Simulation summary

Calculations on the (001) surface of orthorhombic zirconium molybdenum germanide (ZrMoGe) (#62) (16.6 Å film) with r2SCAN+SOC yield a vacuum work function of 4.2 eV.

Calculations on the (001) surface of tetragonal palladium telluride (Pd2Te) (#139) (8.2 Å film) with DFT (r2SCAN) yield a vacuum work function of 4.3 eV.

With mBEEF, we obtain for Ca_K in a sheet of KOsOCl4 (1 in 4) a vacuum work function of 7.1 eV.

With HISS, we obtain for the (110) surface of Hf2ZnIn (P4/mmm) (8.5 Å film) a vacuum work function of 4.0 eV.

With HSE12+SOC, we obtain for the (100) surface of tetragonal calcium copper platinum germanide (CaCuPtGe2) (#119) (8.4 Å film) a vacuum work function of 4.0 eV.

With SOGGA, we obtain for the (100) tetragonal intermetallic Zr2Co2Al surface (#127) (13.7 Å film) a vacuum work function of 3.5 eV.

Calculations on the (101) tetragonal intermetallic Zr2TiZn3 surface (#123) (6.1 Å film) with DFT (PBEsol) yield a vacuum work function of 3.9 eV.

Calculations on the (10-10) surface of Nb2Ni3Si (P63/mmc) (8.3 Å film) with hybrid DFT (HSE06) yield a vacuum work function of 4.1 eV.

With r2SCAN+SOC, we obtain for the (110) surface of Zr3AuC (Cmcm) (12.9 Å film) a vacuum work function of 3.1 eV.

With DFT (PBEsol), we obtain for a thin film exposing the (110) face of thorium antimonide (ThSb) (about 11 Å thick, with La for the outermost Th) a vacuum work function of 3.7 eV.

With DFT (r2SCAN), we obtain for the (010) orthorhombic intermetallic SrCa5Zn6 surface (#65) (7.8 Å film) a vacuum work function of 3.2 eV.

Calculations on the (0001) surface of C40 NbSi2 (P6222) (6.6 Å film) with r2SCAN+rVV10 yield a vacuum work function of 4.1 eV. Experimentally, NbSi2 (P6222) has a work function of 4.18 eV (298 K).

Calculations on the (001) monoclinic Pd2AsSe surface (#14) (11.4 Å film) with TM yield a vacuum work function of 4.9 eV.

Calculations on the (110) surface of Pd2AuSn4 (C2/m) (3.7 Å film) with vdW-DF-cx yield a vacuum work function of 4.3 eV.

Calculations on the (11-20) rhombohedral intermetallic Nb2Mo3 surface (#166) (9.0 Å film) with DFT (PBEsol) yield a vacuum work function of 4.5 eV.

Calculations on the (11-20) surface of Mo3Ru5 (P-6m2) (6.8 Å film) with HISS yield a vacuum work function of 4.3 eV.

Calculations on a (010) film of Y2PtGa2 (about 8 Å thick (on the ordered crystal's own axes)) with DFT (r2SCAN) yield a vacuum work function of 3.8 eV.

With DFT (LDA), we obtain for the (001) orthorhombic Sc3GeTe2 surface (#70) (12.0 Å film) a vacuum work function of 3.9 eV.

Calculations on the (100) tetragonal intermetallic Pd4Ag3Ga surface (#139) (8.3 Å film) with HSEsol yield a vacuum work function of 4.5 eV.

Calculations on the (110) orthorhombic intermetallic Ti3ZnAl surface (#63) (7.6 Å film) with DFT (PBEsol) yield a vacuum work function of 3.7 eV.

Calculations on the (001) surface of tetragonal scandium cobalt tin germanide (ScCo4Sn2Ge4) (#121) (12.4 Å film) with DFT (r2SCAN) yield a vacuum work function of 4.9 eV.

Calculations on the (010) monoclinic intermetallic Ba4Sr3Ca2 surface (#12) (13.3 Å film) with DFT (PBEsol) yield a vacuum work function of 2.6 eV.

With DFT (LDA), we obtain for the (100) surface of tetragonal yttrium copper silicide (YCu2Si2) (#139) (7.9 Å film) a vacuum work function of 4.4 eV.

Calculations on the (100) surface of tetragonal zirconium tantalum nitride (ZrTa2N) (#129) (8.2 Å film) with DFT (PBEsol) yield a vacuum work function of 3.6 eV.

With r2SCAN+SOC, we obtain for the (10-10) hexagonal intermetallic Ru5Ir surface (#189) (12.1 Å film) a vacuum work function of 4.4 eV.

Calculations on a sheet of WMo2SnS8 (Pm) (1 layer) with DFT (LDA) yield a vacuum work function of 5.9 eV.

Calculations on a thin film exposing the (101) face of intermetallic TaAu (about 8 Å thick ({221} on the underlying cubic axes), with Pd for the outermost Au) with DFT (PBEsol) yield a vacuum work function of 4.4 eV.

Calculations on the (10-10) surface of trigonal molybdenum chromium ruthenium nitride (Mo2CrRuN4) (#164) (9.7 Å film) with DFT (r2SCAN) (remark: doubtful) yield a vacuum work function of 4.9 eV.

Calculations on a (10-10) film of Ba7Sr4Ca (about 12 Å thick (on the ordered crystal's own axes)) with DFT (PBEsol) yield a vacuum work function of 2.5 eV.

Calculations on the (100) orthorhombic intermetallic Co7Cu surface (#44) (3.7 Å film) with DFT (r2SCAN) yield a vacuum work function of 4.4 eV.

Calculations on the (11-20) trigonal intermetallic Cu3Al surface (#156) (6.6 Å film) with HISS yield a vacuum work function of 4.3 eV.

Calculations on the (110) tetragonal intermetallic HfTaMn2 surface (#123) (4.3 Å film) with DFT (PBEsol) yield a vacuum work function of 4.3 eV.